First-principles data

Within HSE06, Cs2Te (P63/mmc) is found to have a computed electronic band gap of 2.61 eV. When Cs2Te (Pnma) is measured, the band gap is 3.3 eV.
the Sr-Pt compound SrPt₂ (Fd-3m, no. 227) was studied in r2SCAN, where its mean atomic volume equals 19.9 Å^3/atom.
Within r2SCAN+rVV10, FePdSnGeS₄ (Pc, no. 7) is found to have a density of 5.65 g cm⁻³, an energy above the convex hull of competing phases of 89 meV/atom, an atomization energy per atom of 4.10 eV per atom and a N(EF) of 0.17 per eV per atom.
the barium hafnium iridium oxide Ba₂HfIrO₆ (R-3m, no. 166) was studied in r2SCAN (remark: the magnetic order is undecided), where its site magnetic moment (max.) equals 0.14 μB, its saturation magnetisation μ_0M_s equals 0.03 T, its magnitude of the spin polarisation P at the Fermi energy equals 60 % and its energy advantage of parallel spin alignment over the best alternative arrangement equals 3 meV per magnetic atom.